With PET-OMAD-S (machine-learned potential), we obtain for double perovskite GeLa₂MgO₆ (uniaxial strain ε = +1% along [112̄0]) a strain energy of 0.475 meV atom⁻¹ and a uniaxial stress σ (positive in tension) of 0.688 GPa.

Calculations on Hf2PtS5Se (space group P3m1) (+1% uniaxial strain along [1-100]) with PET-MAD-S 1.6+D3(BJ) (machine-learned potential) yield a strain energy of 0.889 meV atom⁻¹ and a uniaxial stress σ (positive in tension) of 1.355 GPa.

With WC, we obtain for magnesium carbodiimide (space group #166) ((0001) in-plane biaxial strain of +1%) a strain energy of 0.965 meV atom⁻¹ and an average in-plane stress (σxx + σyy)/2 (tensile > 0) of 1.661 GPa.

With SevenNet-l3i5 (machine-learned potential), we obtain for eta-AuSn4 (space group Ccce) (-1.6% biaxial strain in the (010) plane) a strain energy of 1.225 meV atom⁻¹ and an average in-plane stress (σxx + σyy)/2 (tensile > 0) of -0.468 GPa.